Computed values

Zr₃Te₂S [R32, rhombohedral]; DFT-PBE; lattice constant a: 6.402 Å; lattice constant c: 11.28 Å